Crystal & Symmetry & Functional & Formation energy [eV per atom] \\
\hline
orthorhombic Ni$_{2}$Ru$_{3}$ & Immm & r2SCAN & 0.16 \\
hexagonal Hf$_{6}$PdGa$_{2}$ & P$\bar{6}$2m & mBEEF & -0.45 \\